Relaxed structures from a DFT study of one Cd atom on free-standing monolayer 1H-WSe2 with two neighbouring empty Se columns

They can include metastable forms and reference structures, such as a clean host or a free molecule. Learned potentials proposed many of the starting structures, and made any amorphous part.

A slab (CdSe50W27), relaxed in r2SCAN+rVV10:
78
Lattice="14.8463 8.5715 0 -14.8463 8.5715 0 0 0 17" pbc="T T F"
Se 0.808 4.126 5.766
Se -2.424 4.295 5.793
Se 4.167 4.281 5.77
Se -5.741 4.361 5.812
Se 7.512 4.35 5.823
Se 2.515 7.084 5.833
Se -10.881 7.243 5.822
Se -7.45 7.232 5.836
Se -4.091 7.207 5.805
Se -0.784 7.152 5.809
Se 5.853 7.175 5.808
Se 9.201 7.24 5.826
Se 12.603 7.348 5.807
Se -13.921 9.058 5.759
Se 0.885 10.024 5.807
Se 4.189 10.006 5.803
Se -9.025 10.06 5.765
Se -5.692 10.082 5.814
Se -2.392 10.077 5.807
Se 7.497 10.059 5.811
Se 10.853 10.099 5.789
Se 2.568 12.887 5.771
Se 5.812 12.915 5.811
Se -3.978 12.984 5.836
Se -0.662 13.028 5.833
W 0.334 2.339 7.453
W -2.343 2.419 7.47
W 2.511 5.104 7.462
W -0.781 5.215 7.464
W -7.401 5.299 7.475
W -4.085 5.299 7.47
W 5.813 5.269 7.469
W 9.179 5.327 7.476
W -12.751 7.553 7.469
W -2.428 8.148 7.467
W 0.864 8.103 7.464
W 4.188 8.095 7.467
W -9.135 8.239 7.475
W -5.74 8.169 7.473
W 7.506 8.151 7.472
W 10.883 8.235 7.476
W 13.956 8.673 7.489
W -10.549 11.041 7.468
W -7.364 11 7.473
W -4.028 11.046 7.473
W -0.734 11.026 7.465
W 2.546 10.954 7.469
W 5.827 10.993 7.473
W 9.147 11.027 7.473
W 1.105 13.901 7.479
W 4.157 13.863 7.48
W -2.31 13.991 7.487
Se 0.812 4.119 9.149
Se -2.419 4.297 9.144
Se -5.738 4.361 9.134
Se 7.506 4.351 9.123
Se -0.781 7.15 9.12
Se 2.512 7.08 9.094
Se -10.886 7.246 9.128
Se -7.448 7.233 9.113
Se -4.086 7.207 9.135
Se 5.848 7.174 9.13
Se 9.198 7.241 9.124
Se 0.883 10.018 9.125
Se 4.186 10.001 9.136
Se -5.692 10.081 9.132
Se -2.387 10.074 9.129
Se 7.495 10.058 9.135
Se 5.815 12.912 9.141
Se -3.985 12.977 9.123
Se -0.662 13.007 9.122
Se 4.161 4.282 9.162
Se 12.601 7.35 9.173
Se -13.897 9.08 9.187
Se -9.028 10.064 9.179
Se 10.853 10.105 9.157
Se 2.569 12.876 9.183
Cd 0.584 15.251 11.241

A slab (CdSe50W27), relaxed in r2SCAN+rVV10:
78
Lattice="14.8463 8.5715 0 -14.8463 8.5715 0 0 0 17" pbc="T T F"
Se 5.801 7.348 6.747
Se 0.835 4.061 6.845
Se -2.413 4.199 6.81
Se -5.722 4.296 6.832
Se 4.071 4.475 6.809
Se -7.331 7.104 6.812
Se -4.025 7.103 6.835
Se 2.475 7.226 6.825
Se 12.46 7.259 6.812
Se -14.109 8.916 6.75
Se -8.934 9.858 6.811
Se -5.567 9.931 6.754
Se -2.373 10.029 6.839
Se 0.848 10.049 6.835
Se 10.792 10.024 6.804
Se 4.142 10.084 6.83
Se 7.47 10.072 6.835
Se 2.517 12.901 6.777
Se 5.792 12.912 6.838
Se 7.313 4.222 6.92
Se -0.774 7.092 6.854
Se -10.89 7.223 6.863
Se 9.093 7.159 6.853
Se -4.084 12.907 6.863
Se -0.729 13.006 6.85
Cd -11.786 10.185 8.398
W 0.245 2.203 8.498
W -2.419 2.323 8.501
W 5.324 3.08 8.488
W -0.804 5.128 8.5
W -7.367 5.244 8.501
W -4.056 5.201 8.501
W 9.058 5.242 8.5
W 2.393 5.34 8.496
W 5.7 5.617 8.498
W -12.851 7.513 8.498
W -8.99 7.967 8.495
W -5.664 8.068 8.5
W -2.404 8.092 8.501
W 0.849 8.139 8.501
W 4.155 8.192 8.5
W 7.443 8.172 8.501
W 10.771 8.161 8.502
W 13.801 8.566 8.501
W -7.133 10.704 8.497
W -4.032 10.956 8.501
W -0.76 11.027 8.502
W 2.495 10.999 8.502
W 5.803 11.013 8.501
W 9.13 10.985 8.502
W 4.107 13.84 8.5
W -2.408 13.922 8.502
W 1.04 13.868 8.501
Se 0.838 4.058 10.149
Se 7.312 4.221 10.074
Se -0.773 7.091 10.148
Se -10.89 7.229 10.128
Se 9.092 7.158 10.149
Se -4.086 12.907 10.139
Se -2.411 4.199 10.192
Se -5.723 4.297 10.17
Se 4.069 4.458 10.176
Se -7.336 7.108 10.185
Se -4.027 7.103 10.167
Se 2.477 7.221 10.174
Se 12.461 7.26 10.192
Se -14.098 8.924 10.241
Se -8.95 9.864 10.171
Se -5.572 9.932 10.245
Se -2.374 10.028 10.164
Se 0.849 10.049 10.169
Se 10.792 10.024 10.199
Se 4.142 10.082 10.172
Se 7.469 10.072 10.168
Se 2.518 12.903 10.225
Se 5.791 12.913 10.163
Se -0.729 13.007 10.153
Se 5.8 7.344 10.253

A slab (Se50W27), relaxed in r2SCAN+rVV10:
77
Lattice="14.8463 8.5715 0 -14.8463 8.5715 0 0 0 17" pbc="T T F"
Se 1.176 0.68 6.776
Se 0.748 4.178 6.816
Se -2.439 4.288 6.829
Se -10.801 7.074 6.789
Se 4.07 4.131 6.913
Se -5.744 4.264 6.865
Se 2.491 7.05 6.884
Se -7.452 7.14 6.877
Se 5.83 7.081 6.879
Se -4.117 7.157 6.869
Se -0.813 7.151 6.864
Se 9.242 7.156 6.885
Se 4.166 9.94 6.865
Se -9.202 9.965 6.913
Se -5.762 10.018 6.878
Se -2.428 10.036 6.874
Se 0.861 9.971 6.874
Se 7.515 9.957 6.862
Se 10.948 10.024 6.897
Se -7.382 12.837 6.883
Se 2.482 12.849 6.855
Se 5.808 12.801 6.861
Se -3.974 12.925 6.899
Se -0.671 12.941 6.868
Se -2.052 15.869 6.855
W 0.297 2.413 8.477
W -2.221 2.502 8.534
W 2.443 5.111 8.537
W -7.407 5.21 8.525
W -4.111 5.24 8.527
W -0.833 5.237 8.527
W 5.775 5.166 8.533
W -12.524 7.665 8.477
W 4.161 8.03 8.53
W -9.165 8.052 8.527
W -5.777 8.102 8.53
W -2.455 8.115 8.531
W 0.847 8.06 8.534
W 7.523 8.061 8.526
W 10.976 8.125 8.517
W -7.446 10.925 8.53
W 2.516 10.913 8.529
W 5.833 10.89 8.523
W 9.167 10.933 8.527
W -4.071 10.984 8.534
W -0.757 10.983 8.538
W -5.681 13.817 8.529
W 4.134 13.759 8.516
W -2.25 13.936 8.537
W 0.944 13.929 8.534
W -0.234 16.537 8.486
W -10.895 10.813 8.586
Se -12.9 9.665 10.002
Se 0.736 4.154 10.211
Se 4.079 4.156 10.194
Se -5.746 4.264 10.186
Se -2.447 4.289 10.224
Se -10.823 7.068 10.221
Se -7.455 7.134 10.176
Se -0.814 7.145 10.199
Se 2.492 7.053 10.182
Se 5.837 7.086 10.18
Se -4.12 7.154 10.191
Se 9.248 7.166 10.161
Se 4.172 9.943 10.189
Se -9.174 9.956 10.183
Se -5.762 10.016 10.186
Se -2.429 10.033 10.196
Se 0.867 9.973 10.193
Se 7.514 9.959 10.187
Se 10.94 10.017 10.176
Se -7.381 12.837 10.18
Se 2.492 12.849 10.196
Se 5.803 12.803 10.181
Se -3.978 12.929 10.166
Se -0.671 12.948 10.212
Se -2.06 15.911 10.156
